DFT results

When N2H4 adsorbed on Mo(110) precovered with 2.9 (CH3)3CN per nm² (1.75 nm² cell) is calculated with rev-vdW-DF2 (remark: this method missed its lab check on clean surfaces), the adsorption energy ΔE_ads (exothermic negative) is -1.15 eV. We ran RPBE//rev-vdW-DF2 on CO adsorbed on Ru(0001) precovered with 11.8 F per nm² (1.02 nm² cell) (remark: the same calculation in rev-vdW-DF2 missed its lab check on clean surfaces) and found that its adsorption energy ΔE_ads (exothermic negative) is -0.88 eV and its ΔE_ads relative to the clean surface (positive = weaker adsorption) is 0.77 eV. When adsorbed Ir(CH2CHCH2)3 on Ir(111) with preadsorbed NH at 3.7 per nm² (surface cell area 1.61 nm²) is calculated with RPBE//rev-vdW-DF2 (remark: the same calculation in rev-vdW-DF2 missed its lab check on clean surfaces; the layer rearranges into a lower form than its reference; the search may have missed a lower arrangement of the layer), the adsorption energy ΔE_ads (exothermic negative) is 0.81 eV. We ran rev-vdW-DF2 on CH3CH2I on Rh(111) with 6.0 preadsorbed Cl atoms per nm² (surface cell area 1.01 nm²) (remark: this method missed its lab check on clean surfaces) and found that its adsorption energy ΔE_ads (exothermic negative) is -1.02 eV and its ΔE_ads relative to the clean surface (positive = weaker adsorption) is 0.31 eV. We ran r2SCAN+rVV10 on O2 on α-cristobalite SiO2 (101) with 4.9 Si-H groups per square nanometre (0.61 intact molecules per nm²) (remark: not checked against measurements; at best metastable, as a reacted form is lower in r2SCAN+rVV10) and found that its adsorbate binding energy E_b (more negative = stronger binding) is -0.14 eV. We ran RPBE-D3//r2SCAN+rVV10 on CHF3 adsorbed at aminated monoclinic HfO2(001) (bridging NH2: 3.8 nm⁻², bridging OH: 3.8 nm⁻²) (0.95 intact molecules per nm²) (remark: not checked against measurements; the surface is metastable, as it has a lower form) and found that its adsorbate binding energy E_b (more negative = stronger binding) is -0.29 eV. When aniline adsorbed on GaAs(110), with one OH on each top Ga and one H on each top As (0.74 intact molecules per nm²) is calculated with ωB97M-V//r2SCAN+rVV10 (remark: not checked against measurements; the clean slab may have lower forms; a bond of the surface opens), the adsorbate binding energy E_b (more negative = stronger binding) is -0.81 eV. We ran HSE06-D3//r2SCAN+rVV10 on HfCp(NMe2)3 adsorbed on hydroxylated β-Ga2O3(010), with 5.8 terminal OH and 5.8 bridging OH per nm² (0.73 intact molecules per nm²) (remark: not checked against measurements; at best metastable, as a reacted form is lower in r2SCAN+rVV10) and found that its adsorbate binding energy E_b (more negative = stronger binding) is -1.27 eV. When surface-bound AlF3 on aluminum-terminated NiAl(100) is calculated with RPBE//rev-vdW-DF2 (remark: the same calculation in rev-vdW-DF2 missed its lab check), the adsorption energy ΔE_ads (exothermic negative) is -2.08 eV and the formation energy with Al(s), HF(g) and H2(g) as reference states is -5.60 eV. When HfCp2Cl2 adsorbed on Hf/N-terminated HfN(100) is calculated with r2SCAN+rVV10//rev-vdW-DF2 (remark: the same calculation in rev-vdW-DF2 missed its lab check), the adsorption energy ΔE_ads (exothermic negative) is -2.26 eV and the formation energy w.r.t. Hf(s) + CH4(g) + HCl(g) + H2(g) is 5.55 eV. We ran r2SCAN+rVV10//rev-vdW-DF2 on H2* on Al/Ir-terminated IrAl(110) precovered with 8.8 CH3/nm² (surface cell area 1.02 nm²) (remark: the same calculation in rev-vdW-DF2 missed its lab check on clean surfaces) and found that its adsorption energy ΔE_ads (exothermic negative) is -0.05 eV. We ran r2SCAN+rVV10 on adsorbed N on the Cl-saturated Ge(111) surface, one Cl per surface Ge atom (0.80 adsorbates per nm²) (remark: not checked against measurements; a bond of the surface opens) and found that its adsorbate binding energy E_b (more negative = stronger binding) is -2.66 eV and its adsorption energy E_ads, with ½ E(N2) as the adsorbate reference is 2.13 eV.